DFT results

Task: estimate the PBEsol result for a (001)-oriented surface of niobium palladium silicide NbPdSi in Pnma (7.4 Å film).
Answer: surface energy 2.51 J/m²

Q: What does PET-OMat-S (machine-learned potential) give for an ordered AlP₀.₅As₀.₅(112̄0) slab in R3m (7.9 Å film)?
A: The surface energy is 0.77 J/m².